Computed values

Q: What does ωB97M-V/C-PCM//B3LYP-D4 give for the wet-etch step in which aqueous H3O⁺ breaks the Si-Cl bond of Si(SiH3)3-Cl (a model cluster for silicon previously etched with a halogen) by acid hydrolysis (microsolvated by 6 additional H2O, c(etchant) = 1 mol/L, direct path without an adduct) (remark: this method missed its lab check; the change with temperature is unreliable; probably too high, as the hydronium must stay beside the bond)?
A: The log10 of the Eyring rate per bond in s⁻¹ (80 °C, 1 mol/L of etchant) is 2.3 and the log10 of the Eyring rate per bond in s⁻¹ (160 °C, 1 mol/L of etchant) is 2.5.

Q: What does HSE06 ΔSCF on r2SCAN geometries give for an amorphous mixed oxide of indium, gallium and zinc in the atomic proportions 1:4:1 (in the absence of defects) (remark: such values missed their lab check; a learned potential made the glass)?
A: The change in the mean binding-energy difference O 1s less In 3d (relative to crystalline In2O3, highest of 8 quenched samples) is 0.28 eV, the scatter (1σ) of the change in the mean binding-energy difference O 1s less In 3d (over 8 quenched samples) is 0.06 eV, the change in the mean binding-energy difference O 1s less Zn 2p (relative to crystalline ZnO, mean over 8 quenched samples) is -0.14 eV, the change in the mean binding-energy difference O 1s less Zn 2p (relative to crystalline ZnO, lowest of 8 quenched samples) is -0.31 eV, the change in the mean binding-energy difference O 1s less Zn 2p (relative to crystalline ZnO, highest of 8 quenched samples) is 0.01 eV and the scatter (1σ) of the change in the mean binding-energy difference O 1s less Zn 2p (over 8 quenched samples) is 0.1 eV.

Task: estimate the r2SCAN result for the Sc–Si complex (Sc_Hf–Si_Hf) in monoclinic HfO2 (charge -2, C1 symmetry, atom: the defect's Si, with 3 O as neighbours).
Answer: single-atom (Einstein) wavenumber (stiffest axis, with all other atoms held) 574 cm-1, single-atom (Einstein) wavenumber (middle axis, with all other atoms held) 525 cm-1 and single-atom (Einstein) wavenumber (softest axis, with all other atoms held) 443 cm-1

Task: estimate the HSEsol result for the Ge–Cu complex (Ge_Si–Cu_i) in alpha-quartz SiO2 [P3_221] (lowest-energy configuration for each charge state) (remark: not checked against measurements).
Answer: relaxation volume (charge +2, Fermi level at the valence band top) 0.5 Å³ and relaxation volume (charge +2, Fermi level at the conduction band bottom) 33.9 Å³

Task: estimate the HSE06 result for an O vacancy near the interface of nitrided SiO2 on 4H-SiC(11-20) (within a-SiO2, 0.6 Å beyond interface 1, first shell of 2 Si) (remark: one site in one model; a metastable level; this method missed its lab check).
Answer: transition level above valence band of amorphous SiO2 (+1/0) 2.69 eV and transition level below conduction band of amorphous SiO2 (+1/0) 4.78 eV

Task: estimate the r2SCAN result for a Ga atom (bonded to 5 O; 2.38 Å from the defect) at interstitial H (charge +1; as a hydroxyl; nearest metals Ga at 2.4 Å, In at 2.6 Å, In at 2.8 Å, In at 2.9 Å and Zn at 3.2 Å) in amorphous In-Ga-Zn oxide (In:Ga:Zn = 10:1:1) (remark: not checked against measurements; a learned potential made the glass; includes a lasting rearrangement of the glass; without the cell's charged background, about 0.2 eV higher per unit of positive charge; with the core hole its sign may differ).
Answer: initial-state Ga 1s binding-energy shift (relative to its element's mean in the defect-free film) 0.21 eV and initial-state Ga 1s binding-energy shift (relative to the same atom without the defect) 0.16 eV

Task: estimate the r2SCAN result for complex of one oxygen vacancy and 2 fluorine atoms near the a-HfO2/a-SiO2 interface (distance from interface 1 into the amorphous SiO2: 0.8 Å) (remark: one site in one model; not checked against measurements).
Answer: passivation reaction energy (negative if exothermic) exchanging atoms with F2 molecules (Fermi level at mid-gap of amorphous HfO2) -7.78 eV and passivation reaction energy (negative if exothermic) from 2 HF, releasing H2 (Fermi level at mid-gap of amorphous HfO2) -2.14 eV

Task: estimate the r2SCAN on HSE06 geometries result for the B–Fe complex (B_Ga–Fe_Ga) in wurtzite GaN (charge -1, spin 2, about C1 symmetry, nucleus: Fe with 4 N at 2.04 to 2.08 Å, part of the defect and with the most spin).
Answer: net spin on the atom (in its Voronoi cell) 3.549 electrons

Q: What does harmonic transition-state theory on r2SCAN+rVV10//rev-vdW-DF2 give for the loss of one H atom from adsorbed IrH(CO)4 to the Ir(111) surface, leaving Ir(CO)4* and H*, at a CO precoverage of 5.8 per nm² (simulation cell of 1.03 nm² in the surface plane) (remark: the same calculation in rev-vdW-DF2 missed its lab check on clean surfaces' barriers; the layer rearranges into a higher form than its reference, and a lower one may exist; only an estimate, as no saddle converged; may be too fast, as any rise to the separated fragments isn't counted)?
A: The log10 of the reaction probability per collision from the gas (300 °C, if the layer doesn't block it) is 0.0.

Q: What does r2SCAN+rVV10 give for the reaction Si-O + HBr → Si-Br + H-O of one molecule with one Si-O bond in Si40O40N18C10H14 model of amorphous SiOCN with 11 at.% hydrogen (for cleavage of one 1.63 Å bond selected for a low transition-state energy, where the attacked Si has 4 O neighbors and the departing O has 2 Si neighbors, with an Si–O–Si angle of 144°) (remark: barely checked against measurements; the glass is a bond-switching model; probably about 0.2 eV too low, to judge by coupled cluster on molecules)?
A: The transition-state energy (relative to the free gas and the empty glass) is 0.29 eV and the activation barrier (from the molecule's lowest state beside the bond) is 0.89 eV.

Q: What does LAK on r2SCAN geometries give for an O atom (bonded to 1 In and 3 Zn; 3.84 Å from the defect) at an O vacancy holding one H (charge -1; as H on metal; the missing O was bonded to 3 In and 1 Zn; nearest metals In at 2.0 Å, In at 2.0 Å, Zn at 2.3 Å, In at 2.5 Å and In at 3.7 Å) in amorphous mixed oxide of indium, gallium and zinc in the atomic proportions 5:1:3 (remark: such values missed their lab check; a learned potential made the glass; it may ionize in a larger cell; metals trap two of the electrons, and in HSE06 such forms are almost never as stable as charge +1)?
A: The quadrupole coupling C_Q of ¹⁷O is -1.42 MHz.

Task: estimate the ωB97M-V//ωB97X-D3(BJ) result for the gas-phase dissociative ionization e⁻ + MoF5(NiPr2) → MoF4(NiPr2) + F⁺ + 2 e⁻ (remark: not checked against measurements).
Answer: thermochemical threshold energy at 0 K 20.59 eV